First-principles data

| crystal | symmetry | method | number of 3p electrons per sulfur atom in filled states | band center ε_3p − E_VBM of occupied S states [eV] |
|---|---|---|---|---|
| BaAg2CrS4 | I-42m | r²SCAN | 4.9 | -3.39 |